DFT results

- Co2AlSi2 (P-3m1), Re substituting for Co, 1 in 12: HSE06 D(E) averaged from about 0.4 eV below to about 0.4 eV above EF 0.274 states/eV per atom
- FeIrB (Fdd2), neutral B vacancy, 24-atom cell: r2SCAN mean radial displacement of the defect's first coordination shell (positive outward) -0.051 angstrom, displacement d_max of the most displaced host atom 0.125 angstrom
- H4MnO2Cl2 (C2/m): PBEsol (remark: not the ground state) largest local magnetic moment (spin contribution) 4.456 Bohr magnetons
- La3P2S (#164), neutral phosphorus-site vacancy, 54-atom supercell, elemental reference states: r²SCAN+D4+SOC (remark: doubtful: it includes the strain energy of another functional's geometry) defect formation enthalpy ΔHf 4.31 eV